{"compound": "Mg5Zn(100) surface", "space_group": "P4/mmm", "system": "outermost layer Mg (out of 3 Mg), subsurface Mg2Zn", "method": "DFT (r2SCAN)", "vacuum work function [eV]": 3.77}
{"compound": "SrAuSi3(001) surface", "space_group": "I4mm", "system": "outermost layer Sr, subsurface Si", "method": "DFT (r2SCAN)", "vacuum work function [eV]": 2.07}